Within HSE06, Zr on B's site in zinc-blende BP (F-43m) (charge +1, Zr relaxed off the site) (remark: from a small supercell, whose images affect the defect strongly) is found to have a minimum principal value of the onsite force-constant tensor Φii of the zirconium atom of 11.1 eV/Å², an intermediate principal value of the onsite force-constant tensor Φii of the zirconium atom of 30.0 eV/Å² and an on-site force constant of Zr along the stiffest direction of 30.0 eV/Å².
Zr on Ga's site in ZnInGaO4 (R3m) (ordered model, charge +1) was studied in PBEsol (remark: its small supercell probably lowers the symmetry), where its minimum principal value of the onsite force-constant tensor Φii of the zirconium atom equals 22.4 eV/Å², its intermediate principal value of the onsite force-constant tensor Φii of the zirconium atom equals 30.3 eV/Å² and its on-site force constant of Zr along the stiffest direction equals 30.3 eV/Å².
A substitutional zirconium dopant (Zr(Si)) in diamond cubic Si (charge state 0, optimized geometry with off-center Zr) was studied in PBEsol (remark: from a small supercell, whose images affect the defect strongly), where its minimum principal value of the onsite force-constant tensor Φii of the zirconium atom equals 5.8 eV/Å², its intermediate principal value of the onsite force-constant tensor Φii of the zirconium atom equals 14.4 eV/Å² and its on-site force constant of Zr along the stiffest direction equals 14.4 eV/Å².
Within HSE06, Zr on B's site in BN (F-43m) (charge +1) (remark: from a small supercell, whose images affect the defect strongly) is found to have a direction-independent on-site spring constant k of zirconium of 42.0 eV/Å².
Within PBEsol, Zr on In's site in zinc-blende InP (F-43m) (charge +1) is found to have a direction-independent on-site spring constant k of zirconium of 12.7 eV/Å².